(-111) CoGa₇Al₂₄N₃₂ surface (Cm, monoclinic)
functional: r²SCAN
surface energy: 2.31 J m-2

V6IrSi (F4132), (311) surface
functional: r²SCAN
surface energy: 3.02 J m-2